Simulation summary

Q: What does r2SCAN give for ZrNbGa [#139] ([110] axis strained uniaxially by +2%)?
A: The volume per atom is 19.1 Å³ per atom.

Q: What does HISS+SOC give for Li$_{2}$HfF$_{6}$ [#162]?
A: The computed electronic band gap is 11.07 eV.

Task: estimate the PBEsol result for NiCo$_{2}$ [#227] (constrained to the RhCo$_{2}$ lattice).
Answer: K$_{0}$ 154 GPa

Experiment gives Nb (phase not stated) a band gap of 0 eV (a metal, no gap).
Task: estimate the HSE06 result for Nb [Pm-3n].
Answer: computed electronic band gap 0.00 eV

Q: What does PBEsol+DMFT give for Co$_{2}$Ge [#62] ([010] axis strained uniaxially by -1.6%)?
A: The largest lasting magnetic moment of any d shell in the paramagnetic regime is 0.328 μ_B, the highest instantaneous on-site magnetic moment of the d electrons is 1.429 μ_B and the quasiparticle mass enhancement is 1.632.

Task: estimate the PBEsol result for Al4SiO8 [C2/m] (-1.2% biaxial strain in the (001) plane).
Answer: volume per atom 9.4 Å³ per atom

Q: What does rev-vdW-DF2 give for LaZnGe [#194]?
A: The volume per atom is 23.4 Å³ per atom.

Task: estimate the MGGAC result for MnSe$_{2}$ [#164] (↑↑↓ spin order).
Answer: computed electronic band gap 0.00 eV